Computed values

r2SCAN+rVV10 run on substitutional Al on the Hf site at the 90° head-to-tail (011) domain wall of orthorhombic Pca2_1 HfO₂, twin domains related by (a,c,b), b and c interchanged, defect charge -1, site (0.5, 0.5, 0) of the nonpolar parent cell, 74 Å² of wall per defect (remark: not checked against measurements; the two domains differ here, though by symmetry they shouldn't; the periodic cell distorts the wall's potential step; the wall slides freely from some places; the wall is held partway through a step, so it depends on the defects' spacing; uncorrected for its images' field, which can attract the wall) finished: defect–domain-wall binding energy (positive = attractive) = 0.250 eV
HSE06 on r2SCAN geometries run on In-Ga-Zn oxide (amorphous, 1:3:2 metal atomic ratio), O atom (bonded to 1 In, 1 Ga and 1 Zn; 3.50 Å from the defect) at interstitial H (charge -1; as a hydroxyl; nearest metals Zn at 2.5 Å, In at 2.7 Å, Ga at 2.8 Å, In at 2.8 Å and In at 3.0 Å) (remark: such values missed their lab check; a learned potential made the glass; metals trap two of the electrons, and in HSE06 such forms are almost never as stable as charge +1; includes a lasting rearrangement of the glass) finished: C_Q(¹⁷O) = 5.07 MHz
r2SCAN+rVV10 run on previously adsorbate-free (111) face of bixbyite-structure In₂O₃ carrying 20.3 hydrogen adatoms per square nanometer, 1.78 nm^2 surface supercell (remark: a rebuilt layer, which a real surface needn't reach; electrons probably enter the slab's conduction band, so it's sensitive to the cell and method) finished: number of cleaved back bonds in the supercell = 23
detailed balance with unit sticking on rev-vdW-DF2 run on AlCl adsorbed on the Al-terminated Al₃Ti(110) surface (remark: this method missed its lab check on binding energies) finished: base-10 logarithm of the desorption rate constant in s⁻¹ at 200 °C = -5.7, base-10 logarithm of the desorption rate constant in s⁻¹ at 300 °C = -2.0, base-10 logarithm of the desorption rate constant in s⁻¹ at 400 °C = 0.5